Calculated properties

threefold vacancy beside Nb and Al in HfO2 at Δμ(O) = −4 eV | VASP (PBEsol, Makov-Payne) | adiabatic detrapping energy of the first captured electron 1.55 eV | ionic relaxation energy for the first excess electron 0.858 eV | optical detrapping energy of the first captured electron 2.41 eV | U (correlation energy) 0.425 eV | E_binding 0.828 eV
fourfold-coordinated vacancy adjacent to Sn and Al in Y2O3 at Δμ(O) = −4 eV | VASP (PBEsol, Makov-Payne) | adiabatic detrapping energy of the first captured electron 2.52 eV | optical detrapping energy of the first captured electron 3.83 eV